compound & case & functional & remark & result \\
\hline
sapphire (alumina) & carbon-on-oxygen substitution (C_O), in its lowest form at each charge & r2SCAN meta-GGA & not checked against measurements & relaxation volume (charge -2, Fermi level at the valence band top) 12.1 Å³; relaxation volume (charge -2, Fermi level at the conduction band bottom) -3.8 Å³; slope of the formation energy with tensile biaxial strain in the (001) plane (charge -2, Fermi level at the valence band top) -451 meV/%; slope of the formation energy with tensile strain under uniaxial stress along [100] (charge -2, Fermi level at the valence band top, minimum over orientations) -193 meV/%; slope of the formation energy with tensile strain under uniaxial stress along [100] (charge -2, Fermi level at the valence band top, maximum over orientations) -126 meV/% \\
cubic indium oxide & manganese-on-indium substitution (Mn_In), in its lowest form at each charge & DD-r2SCAN & not checked against measurements & relaxation volume (charge +1, Fermi level at the valence band top) -10.4 Å³; relaxation volume (charge +1, Fermi level at the conduction band bottom) -4.7 Å³ \\